With r2SCAN meta-GGA, we obtain for the (010) facet of Ag4Cd3Sn in No. 51 a surface energy of 0.64 J/m². With r2SCAN meta-GGA, we obtain for the (001) facet of CoNi6Al in No. 123 a surface energy of 2.41 J/m².